Calculated properties

GaN: GaN with 3 F added and 1 Ga removed, in charge state +1, structure 7590cc by PBEsol => energy relative to the starting structure 1.25 eV
Au3P2 (10-11) surface (R-3m, rhombohedral) by RPBE => ΔE_O (RPBE) 0.51 eV, ΔE_S (RPBE) -0.32 eV, ΔE_O* − ΔE_S* (RPBE) 0.82 eV
La2Ni2Cd (P4/mbm, tetragonal) by r2SCAN+rVV10 => average volume per atom 21.9 Å³/atom
ThSb (thorium monoantimonide) (Fm-3m, cubic), (1 0 0)-oriented surface by DFT-PBE => vacuum work function 3.46 eV
YPdCu4 (P-6m2, hexagonal) by DFT-r2SCAN => net magnetization 0.00 Bohr magnetons per atom
seligmannite PbCuAsS3 by r2SCAN+rVV10 => conduction-band effective mass 0.50 m0
SrBe2N2 (P-3m1, trigonal) by DFT-r2SCAN => enthalpy of formation -0.94 eV/atom
EuMo6S8 (R-3, rhombohedral) by DFT-r2SCAN (remark: the magnetic order is undecided) => maximum local magnetic moment 6.64 μB, net magnetization 0.25 T, unsigned degree of spin polarisation at EF 34 %, min(E_non-FM) − EFM 3 meV per magnetic atom
Ce2N3H (P3m1, trigonal), spin-unpolarized by r2SCAN+rVV10 => average volume per atom 12.9 Å³/atom
RbLiZnO2 (I-4m2) by DFT-r2SCAN => calculated minimum vertical gap between the valence and conduction bands 2.96 eV
Rh8Cu3Sn6 (C2/m, monoclinic), spin-unpolarized by DFT-r2SCAN => average volume per atom 16.1 Å³/atom
SrY4In5 (P4/mmm, tetragonal) by DFT-PBE => mass density 6.02 g/cc, signed distance to the hull of all other phases (positive above) 8 meV/atom, cohesive energy per atom 3.48 eV/atom, DOS(EF) 0.65 per eV per atom
LuGe2 (1 1 1) surface (Cmcm, orthorhombic) by DFT-r2SCAN => vacuum work function 4.00 eV
RbPd2S2 (1 0 0) surface (I4/mmm, tetragonal) by DFT-r2SCAN => vacuum work function 4.24 eV
CaPt (2 1 1) surface (Pm-3m, cubic) by DFT-PBE => vacuum work function 3.20 eV
CsCo2P2 (0 0 1) surface (I4/mmm, tetragonal), spin-unpolarized by r2SCAN+rVV10 => vacuum work function 1.71 eV